First-principles data

Ru(0001) with a quarter monolayer of atomic oxygen adsorbed at hcp hollows in a (2×2) arrangement, surface Ru atom (bonded to 9 Ru, and to O of the adsorbate; 1.2 Å below the adsorbate-free surface's top heavy atom; one of 3 alike) beside reacted MeSO3H (split into CH3O3S (on Ru) and H (on O)), θ = 0.99 nm⁻² by r2SCAN+rVV10 (remark: other products may be lower) → lower end of the Ru–Ru bond-length range 2.55 Å, largest bond length d(Ru–Ru) 2.78 Å, substrate–adsorbate bond distance d(Ru–O) 2.26 Å